Formula	Space group	Case	Method	Result
cubic Mn3Cu	Pm-3m, #221	on the lattice of Mn3Pt	r²SCAN	density of states within about 0.2 eV of the Fermi level 0.752 states/eV per atom; mean Fermi velocity 2.985 10⁵ m/s; spin polarisation near the Fermi level -63.38 %; largest spin moment on one atom 3.617 μB
HfTi2Te6	P-31m	-3% biaxial strain in the (0001) plane	r2SCAN+D3(BJ)	density of states within about 0.2 eV of the Fermi level 0.411 states/eV per atom; mean in-plane stress, positive in tension -2.796 GPa
tetragonal CoCuAl	I4mm, #107	-	DFT-LDA	density of states within about 0.2 eV of the Fermi level 0.496 states/eV per atom; mean Fermi velocity 3.805 10⁵ m/s
trigonal LaPt2CuSi2	P-3m1, #164	on the lattice of LaPt2PdSi2	AM05	density of states within about 0.2 eV of the Fermi level 0.545 states/eV per atom